Simulation summary

strontium bismuth aluminum oxide (Sr<sub>2</sub>BiAlO<sub>6</sub>) (P2<sub>1</sub>/c)
functional: DFT (r2SCAN)
gap slope with pressure: 47.0 meV/GPa
theoretical gap slope with log volume: -7.18 eV
theoretical least direct gap slope with log volume: -7.14 eV
hydrostatic bulk modulus: 153 GPa

CaMnMo2O8 (I-4m2)
functional: r2SCAN+U
gap slope with pressure: -83.0 meV/GPa
theoretical gap slope with log volume: 7.51 eV
theoretical least direct gap slope with log volume: 7.51 eV
log moment slope with log volume: 0.05
hydrostatic bulk modulus: 90.4 GPa